DFT results

formula & space group & case & functional & remark & result \\
\hline
Al3Ni2Ru3Ti2 & P4mm & - & SG4 & - & density of electronic states g(E) within roughly 0.4 eV on either side of the Fermi level 0.416 states/eV per atom \\
Hf2PdNi3Al2 & P-4m2 & - & r2SCAN+rVV10 & - & density of electronic states g(E) within roughly 0.4 eV on either side of the Fermi level 0.604 states/eV per atom \\
PtZrSe2Te2 & P3m1 & neutral Se-site vacancy (site 3 of 4), 36-atom cell & N12 & - & density of electronic states g(E) within roughly 0.4 eV on either side of the Fermi level 0.436 states/eV per atom \\
D022 tantalum trialuminide & - & Sb substitutional on Ta, 1 in 9 & DFT (LDA) & - & density of electronic states g(E) within roughly 0.4 eV on either side of the Fermi level 0.335 states/eV per atom \\
GaInSb2 & R3m & neutral Sb antisite on the Ga site (site 1 of 2), 32-atom cell & DFT (LDA) & - & density of electronic states g(E) within roughly 0.4 eV on either side of the Fermi level 0.154 states/eV per atom \\
TiMoNi2Al4 & Pmm2 & - & HISS & - & density of electronic states g(E) within roughly 0.4 eV on either side of the Fermi level 0.368 states/eV per atom \\
Ga2Rh3Ca & P6/mmm & - & r2SCAN+SOC & - & density of electronic states g(E) within roughly 0.4 eV on either side of the Fermi level 0.548 states/eV per atom \\
Ba2ZnAl7 & P-4m2 & Y substituting for Ba, 1 in 8 & DFT (LDA) & - & density of electronic states g(E) within roughly 0.4 eV on either side of the Fermi level 0.300 states/eV per atom \\
Ti2Sr2O5 & P4/mmm & neutral O-site vacancy (site 1 of 2), 36-atom cell & DFT-PBEsol & doubtful: the cell isn't fully relaxed & density of electronic states g(E) within roughly 0.4 eV on either side of the Fermi level 0.365 states/eV per atom \\
CuNi2Co7 & P3m1 & Mn substitutional on Co (site 5 of 7), 3.57% Mn & DFT (r2SCAN) & - & density of electronic states g(E) within roughly 0.4 eV on either side of the Fermi level 0.750 states/eV per atom; spin polarization around the Fermi energy -65.22 %; total spin moment per cell 56.7 μ_B; maximum local spin moment 3.299 μ_B \\
In3Ti5 & P63/mcm & Pb substitutional on In, 1 in 12 & DFT-PBEsol & - & density of electronic states g(E) within roughly 0.4 eV on either side of the Fermi level 1.145 states/eV per atom \\
TaRuPt2 & P4/mmm & neutral Ta vacancy, 32-atom cell & DFT (r2SCAN) & - & density of electronic states g(E) within roughly 0.4 eV on either side of the Fermi level 0.623 states/eV per atom \\
Al3Nb2Hf4C3 & C2/c & Zn substitutional on Al (site 2 of 2), 1 in 6 & SCAN+rVV10 & - & density of electronic states g(E) within roughly 0.4 eV on either side of the Fermi level 0.350 states/eV per atom \\
WTa2S5Se & Cm & Te substitutional on S (site 3 of 3), 1 in 20 & SCAN+rVV10 & - & density of electronic states g(E) within roughly 0.4 eV on either side of the Fermi level 0.496 states/eV per atom \\
Cu3BaS3 & R-3 & Cl substitutional on S, 1 in 12 & HSE12 & doubtful: the average over energy may be far from the value at the Fermi level itself, and can even change the other way & density of electronic states g(E) within roughly 0.4 eV on either side of the Fermi level 0.326 states/eV per atom \\
CuMnV10Si4 & I-42m & - & DFT (r2SCAN) & doubtful: the average over energy may be far from the value at the Fermi level itself, and can even change the other way & density of electronic states g(E) within roughly 0.4 eV on either side of the Fermi level 0.682 states/eV per atom \\